DFT results

SnMoO2 (P2/c, #13) was studied in r²SCAN+U+rVV10, where its field gradient Vzz (O) equals 1.36 ×10²¹ V/m², its field gradient's asymmetry (O) equals 0.35, its quadrupole coupling size (O) equals 0.842 MHz and its highest NQR line (O) equals 0.247 MHz.

Within DFT-r2SCAN, AuBiAs2 (C2/m) is found to have a mean Bader basin volume (Au) of 24.1 Å³, a mean Bader basin volume (Bi) of 26.3 Å³ and a mean Bader basin volume (As) of 23.0 Å³.

Ni3Zn2Sb (P-3m1, #164) was studied in DFT-r2SCAN, where its permittivity at 633 nm (ε1) equals 1.1 and its permittivity at 633 nm (ε2) equals 15.

Within r²SCAN+rVV10, NiPdNbTe3 (P21/m) is found to have a resistivity times mean free path along worst axis of 155 ×10⁻¹⁶ Ω m².

The 121Sb Mössbauer spectrum of CsSbO(OH)4 (P-1) was studied in DFT-r2SCAN, where its isomer shift against InSb (Sb) equals 8.15 mm/s, its quadrupole coupling (Sb) equals -2.27 mm/s, its field gradient Vzz (Sb) equals 5.17 ×10²¹ V/m² and its field gradient's asymmetry (Sb) equals 0.87.

Sc2TiZnO (P4/mmm) was studied in DFT-r2SCAN, where its elastic constant (C11) equals 217 GPa, its elastic constant (C12) equals 40.1 GPa, its elastic constant (C13) equals 91.8 GPa, its elastic constant (C33) equals 170 GPa, its elastic constant (C44) equals 74.3 GPa and its elastic constant (C66) equals 78.2 GPa.

Nb2Rh2Pd (C2/m, #12) was studied in DFT-r2SCAN, where its mean interband ε2 from 800 to 2500 nm equals 61.

Within DFT-r2SCAN, Ti4PdZn (P4/mmm, #123) is found to have a quadrupole coupling size (Zn) of 4.70 MHz and a highest NQR line (Zn) of 1.41 MHz.

Ag5In6 (C2/m, #12) was studied in DFT-r2SCAN, where its width of hyperbolic range equals 0.00 eV and its mean interband ε2 from 800 to 2500 nm equals 70.

Hf2AlSn (P21/m, #11) was studied in DFT-r2SCAN, where its absorption of a small sphere in water (400 to 700 nm) equals 14 μm²/μm³ and its absorption of a small sphere in water (700 to 1350 nm) equals 5.7 μm²/μm³.

LaMgIr2Ga2 (P-3m1) was studied in DFT-r2SCAN, where its field gradient Vzz (La) equals -10.8 ×10²¹ V/m², its field gradient's asymmetry (La) equals 0.00, its quadrupole coupling size (La) equals 53.9 MHz, its highest NQR line (La) equals 11.6 MHz, its field gradient Vzz (Mg) equals 0.51 ×10²¹ V/m² and its field gradient's asymmetry (Mg) equals 0.00.

AuZnAl4 (P4/mmm, #123) was studied in DFT-r2SCAN, where its permittivity at 633 nm (ε1) equals 13 and its permittivity at 633 nm (ε2) equals 13.

Pu2AsS (R-3m) was studied in DFT-r2SCAN, where its absorption of a small sphere in water (400 to 700 nm) equals 18 μm²/μm³ and its absorption of a small sphere in water (700 to 1350 nm) equals 6.8 μm²/μm³.

Cs3ClF2 (P-3m1, #164) was studied in r²SCAN+rVV10 shifted to the HSE06 gap, where its refractive index at 589 nm (across c) equals 1.59 and its refractive index at 589 nm (along c) equals 1.60.

InCrBr3 (P21/c, #14) was studied in r²SCAN+U+rVV10, where its mean Bader basin volume (In) equals 28.9 Å³, its mean Bader basin volume (Cr) equals 12.8 Å³ and its mean Bader basin volume (Br) equals 33.2 Å³.

Ba2MgSb2 (Ibam, #72) was studied in r²SCAN+rVV10, where its energy above hull equals 0.0 meV/atom, its cohesive energy equals 3.54 eV/atom, its density equals 4.81 g/cm³ and its formation energy with spin-orbit coupling equals -1.166 eV/atom.

AgF2 (Pbcn, #60) was studied in r²SCAN+rVV10, where its net magnetic moment equals 0.00 μB per atom.

Within DFT-r2SCAN, Sc4MgNi5 (P4/mmm, #123) is found to have an electrons per atom (filled shells, Sc 3d) of 2.0, a band centre from the Fermi level (filled shells, Sc 3d) of -2.20 eV, an electrons per atom (filled shells, Ni 3d) of 8.9 and a band centre from the Fermi level (filled shells, Ni 3d) of -2.01 eV.

Li4ScCrO6 (C2) was studied in r²SCAN+U shifted to the HSE06 gap, where its theoretical onset above band gap equals 0.00 eV, its onset of direct absorption at 10 per μm equals 2.33 eV, its direct absorption at 589 nm equals 0.00 per μm and its efficiency of an ideal solar cell 0.5 μm thick by direct absorption equals 17.3 %.

Within r²SCAN shifted to the HSE06 gap, LaAg(SO4)2 (P-3m1) is found to have a refractive index at long wavelengths of 1.65, an electronic permittivity of 2.71, a refractive index at 589 nm of 1.66, a birefringence at long wavelengths of 0.015, a birefringence at 589 nm of 0.015 and a Abbe number of 65.

K2PtTe2 (Immm) was studied in DFT-HSE06, where its theoretical least direct gap equals 2.20 eV, its theoretical band gap with spin-orbit coupling equals 1.39 eV and its theoretical least direct gap with spin-orbit coupling equals 2.05 eV.

ScCoSi3 (I4mm) was studied in DFT-r2SCAN, where its states at the Fermi level equals 0.29 per eV per atom.

Within DFT-r2SCAN, HoCu4Al8 (I4/mmm) is found to have a field gradient Vzz (Cu) of -2.14 ×10²¹ V/m², a field gradient's asymmetry (Cu) of 0.60, a quadrupole coupling size (Cu) of 11.4 MHz and a highest NQR line (Cu) of 6.01 MHz.

Mg2TaN3 (C2/m) was studied in DFT-HSE06, where its theoretical least direct gap equals 2.54 eV, its theoretical band gap with spin-orbit coupling equals 2.11 eV and its theoretical least direct gap with spin-orbit coupling equals 2.54 eV.

Within DFT-r2SCAN, Fr2TlYbF6 (Fm-3m, #225) is found to have a field gradient Vzz (Fr) of 0.43 ×10²¹ V/m², a field gradient's asymmetry (Fr) of 0.00, a field gradient Vzz (Tl) of -0.64 ×10²¹ V/m², a field gradient's asymmetry (Tl) of 0.00, a field gradient Vzz (F) of 1.73 ×10²¹ V/m² and a field gradient's asymmetry (F) of 0.12.

Y5Ag2Bi (I4/mcm) was studied in DFT-r2SCAN, where its interband ε2 (0.5 eV) equals 56, its interband ε2 (0.75 eV) equals 50, its interband ε2 (1 eV) equals 39, its interband ε2 (1.25 eV) equals 25, its interband ε2 (1.5 eV) equals 18 and its interband ε2 (2 eV) equals 11.

Mg6GaAl (Amm2) was studied in DFT-r2SCAN, where its volume equals 20.6 Å³ per atom.

BaHoAuTe3 (Cmcm) was studied in r²SCAN+rVV10, where its electron mass (along a) equals 0.33 m_e, its electron mass (along c) equals 1.2 m_e and its electron mass (along b) equals 1.7 m_e.

Within DFT-r2SCAN, SrIrIn4 (Pmma, #51) is found to have a plasma frequency of 3.35 eV, a rms Fermi velocity of 6.72 ×10⁵ m/s, a resistivity times mean free path of 31.1 ×10⁻¹⁶ Ω m², a lowest plasma frequency of 2.74 eV, a highest plasma frequency of 4.15 eV and a resistivity times mean free path along best axis of 20.7 ×10⁻¹⁶ Ω m².

Within r²SCAN+U, Na2LaPuO6 (P21/c, #14) is found to have a mean Bader charge (Na) of 0.89 e, a mean Bader charge (La) of 2.19 e, a mean Bader charge (Pu) of 2.76 e and a mean Bader charge (O) of -1.12 e.

Ag6InSb (P-6m2, #187) was studied in DFT-r2SCAN, where its colour CIELAB (L*) equals 86, its colour CIELAB (a*) equals 5, its colour CIELAB (b*) equals 4 and its colour CIELAB (C*) equals 7.

Within DFT-r2SCAN, TiVRhIn (F-43m, #216) is found to have an other spins edge below the valence band top of 0.60 eV and an other spins edge above the conduction band bottom of 0.13 eV.